Calculated properties

ωB97M-V//r²SCAN+rVV10 predicts that the O3 adsorption complex on OH-covered amorphous SiO2, with 4.1 OH groups/nm² (molecularly adsorbed at 0.69 per nm²) (remark: the same calculation in r2SCAN+rVV10 missed its lab check; one small patch, and a learned potential made the glass; the surface is metastable, as it has a lower form) has an adsorption energy (negative if bound) of -0.35 eV. HSE06 on r²SCAN geometries predicts that an O atom (bonded to 1 Ga and 2 Zn; 2.90 Å from the defect) at an O vacancy holding two H (charge +2; as one H on metal and a hydroxyl; the missing O was bonded to 2 Ga and 1 Zn; nearest metals Ga at 1.7 Å, Ga at 1.9 Å, In at 4.0 Å, Ga at 4.0 Å and Zn at 4.2 Å) in amorphous InGaZnO4 of low density (5.24 g/cm³) (remark: such values missed their lab check; a learned potential made the glass) has a quadrupole coupling C_Q of ¹⁷O of -5.13 MHz. r²SCAN+rVV10 predicts that atomic Br adsorbed on fluorinated monoclinic HfO2(-111), with 18.3 F per nm² (adsorbate density 0.76 nm^-2) (remark: the surface is metastable, as it has a lower form; a bond of the surface opens) has a shortest bond from adsorbate Br to surface Hf of 3.09 Å. transition-state theory with Eckart tunneling on ωB97M-V//ωB97X-D3(BJ) predicts that the vapor-phase conversion of RuF5 and SiH2Cl2 into RuHF4 and SiHCl2F by exchange of ligands (remark: not checked against measurements; overstated, as the saddle lies below the reactants) has a log10 of the rate constant in cm³ molecule⁻¹ s⁻¹ (100 °C, high-pressure limit) of -9.6, a log10 of the rate constant in cm³ molecule⁻¹ s⁻¹ (200 °C, high-pressure limit) of -10.1, a log10 of the rate constant in cm³ molecule⁻¹ s⁻¹ (300 °C, high-pressure limit) of -10.8 and a log10 of the rate constant in cm³ molecule⁻¹ s⁻¹ (400 °C, high-pressure limit) of -11.4. DFT (r2SCAN) gives an In vacancy with added 3 H near the interface of amorphous Al2O3 on amorphous In3GaZn2O8 (2.3 Å into the amorphous In3GaZn2O8 from interface 1) (remark: one site in one model; not checked against measurements) a passivation reaction energy (negative if exothermic) exchanging atoms with H2 molecules (Fermi level at mid-gap of amorphous In3GaZn2O8) of -6.58 eV. transition-state theory on optB88-vdW//r²SCAN+rVV10 gives the reaction Hf(OtBu)4 → C16H35HfO4* + H* (by C-H scission; Hf(OtBu)4 = tetrakis(tert-butoxo)hafnium) at a full inhibitor layer of pyridine (bound by pyridine → pyridine*; 2.5 per nm²), less one molecule per cell, on bare Ru(0001) (1.57 nm² cell, gas at 10 Pa) (remark: not checked against measurements; with estimated vibrations) a Arrhenius activation energy of the reaction from the adsorbed state (250 °C) of 0.85 eV, a log10 of the rate constant of the reaction from the adsorbed state in s⁻¹ (250 °C) of 4.5, a log10 of the reverse rate constant in s⁻¹ (250 °C) of 4.2 and a log10 of the reaction probability per collision (250 °C) of -4.9. PBE0-D3(BJ)/SMD//B3LYP-D4 predicts that Si-N cleavage in SiH(NH2)2-NHSiH3 (cluster model of H-rich nitride or polysilazane, water as reactant and solvent, assisted by H3PO4) (microsolvated by 3 extra waters, 1 mol/L etchant, associative route, not the most favorable path found) (remark: this method missed its lab check; rough, as a constrained structure stands in for a saddle; ωB97M-V's Si-N barriers are far below those from measured etch rates) has a Gibbs energy barrier at 25 °C (largest rise from the reactants or any minimum reached first) of 42.4 kJ/mol. r²SCAN+rVV10 on rev-vdW-DF2 geometries gives one Cs atom on a substrate-free 1H-NbS2 single layer with an isolated S vacancy in the upper atomic plane of S (remark: this method missed its lab check; noisy, as this method makes the sheet falsely magnetic) an energy relative to the free atom (at the transition state for passing through) of 4.40 eV and an energy relative to an adatom on the pristine sheet (at the transition state for passing through) of 8.27 eV. r²SCAN+rVV10//rev-vdW-DF2 predicts that the decomposition of the NO adsorbate to N and O adatoms on mixed Al/Ni-terminated NiAl(110) (remark: not checked against measurements) has a reaction energy (each species adsorbed separately) of -2.72 eV. ωB97M-V without VV10//ωB97X-D3(BJ) gives gaseous AlI (name: aluminium monoiodide) (remark: not checked against measurements) a mean static electronic polarizability of 11.3 Å³. PBE0-D3(BJ) gives the gas-phase reaction Hf(CH3O)(MeCp)2(CH3) → Hf(HCHO)(MeCp)2 + CH4 (remark: not checked against measurements) a reaction enthalpy at 298 K of 101.1 kJ/mol and a reaction entropy at 298 K and 1 bar of 115 J/(mol K). PBE0-D3(BJ)//ωB97X-D3(BJ) predicts that F⁻ production by DEA to gas-phase PtF6 with PtF5 as the neutral fragment (remark: not checked against measurements) has a thermochemical threshold energy at 0 K of -1.04 eV. DD-PBE0 on HSE06 geometries predicts that the (H(i)–V(N)) defect complex in beta-silicon nitride (charge +1, spin 1/2, on the N site with 3 Si at a mean 1.73 Å, about Cs symmetry, nucleus: Si with 3 N at 1.71 to 1.73 Å, with the most spin) (remark: this charge is never the stable one) has a net spin on the atom (in its Voronoi cell) of 0.211 electrons. optB88-vdW//rev-vdW-DF2 predicts that the reaction RhCp(CO)2* + O* → RhCp(CO)* + CO2* on Rh(111) precovered with 5.1 O per nm² (1.57 nm² cell) (remark: the same calculation in rev-vdW-DF2 missed its lab check on clean surfaces' barriers; the barrier may be too high, as the path starts above the reactants' lowest state; the clean surface's cell may differ in width) has an energy of the transition state less that on the clean surface, both relative to the gas of 1.00 eV. LAK ΔSCF on r²SCAN geometries predicts that an Al atom (bonded to 12 Ti at 2.84 to 3.14 Å; 4.1 Å into the electrode from the electrode's outer plane) in a stack of HfO2 (amorphous) contacted on both sides by Ti3AlC(001) (remark: atoms' shifts narrowly missed their lab check; one small model of the interface; the stack's own moments are left out; the frozen core made Al's shifts 12% off in test molecules) has a core-level Al 2p binding-energy shift (relative to the mean line inside the electrode) of 0.00 eV. r²SCAN + Landauer transport gives Ni at the Σ3 STGB (boundary plane (111), tilt axis [1-10]) in bcc Mo (solute in place of Mo, solute density per area 2.91 nm⁻²) (remark: this method missed its lab check on pure metals' clean boundaries) a specific resistance added to the clean boundary's of 0.022 fΩ m², a specific resistance of 0.806 fΩ m², a mean electron reflection probability of 49.4 % and a Landauer conductance per area of 0.6127 ×10¹⁵ S/m². r²SCAN+rVV10//rev-vdW-DF2 gives TiCl3* → TiCl2* + Cl* on the Si/Ti-terminated C54-TiSi2(131) surface (lattice parameters a < b < c) (remark: the same calculation in rev-vdW-DF2 missed its lab check) an activation barrier from the adsorbed reactant of 0.82 eV. PW6B95-D3(BJ)//ωB97X-D3(BJ) gives the gas-phase oxidative addition RhCp + H2O → RhHCp(OH) (remark: the same calculation in ωB97M-V missed its lab check on activation energies) an activation enthalpy at 298 K (from separated reactants, singlet path) of 33.2 kJ/mol. ωB97X-D3(BJ) gives gaseous LaI2 (name: lanthanum diiodide) a harmonic wavenumber (mode 1 of 3 in ascending order) of 31 cm-1, a harmonic wavenumber (mode 2 of 3 in ascending order) of 193 cm-1 and a harmonic wavenumber (mode 3 of 3 in ascending order) of 224 cm-1. RPBE on r²SCAN geometries predicts that Ru diffusing by the vacancy mechanism in tantalum carbide (No. 225) (substituting for Ta, as a complex with a vacant Ta site) (remark: the same calculation in r2SCAN missed its lab check) has an activation energy of diffusion at a fixed vacancy concentration of 4.30 eV.